First-principles data

When the Nb-Ta-Co-Cu compound NbTa3Co7Cu in P3m1, no. 156 is calculated with GGA-PBEsol, the lattice constant a is 4.734 Å, the lattice constant c is 7.621 Å, the density is 12.48 g/cm³, the mean distance to the nearest neighbour is 2.468 Å, the shortest distance from Nb to its first shell of neighbours is 2.753 Å and the longest distance from Nb to its first shell of neighbours is 2.922 Å.

When Cd6S2SeTe3 in P3m1, no. 156 is calculated with r²SCAN, the volume is 31 Å³/atom.

We ran MEAM (force field) on the Co-Ni compound Co3Ni in P-6m2, no. 187 ((0001) in-plane biaxial strain of -0.5%) and found that its energy relative to the unstrained cell is 0.651 meV/atom and its mean in-plane stress, positive in tension is -1.919 GPa.

When the Ir-Co-Ni compound Ir4Co5Ni in P-6m2, no. 187 is calculated with GGA-PBEsol, the density is 15.29 g/cm³, the mean distance to the nearest neighbour is 2.484 Å, the lattice constant a is 2.625 Å, the lattice constant c is 20.41 Å and the mean distance from the Ir site to its 12 nearest neighbours is 2.636 Å.